DFT results

optPBE-vdW predicts that PoTeSe4 [C2, no. 5] has an electron band mass of 0.11 m0.